{"formula": "ZrMoGe", "sg": "Pnma", "case": "(100) surface, 10.5 Å film", "xc": "r2SCAN", "surface energy per unit area [J/m^2]": 2.79}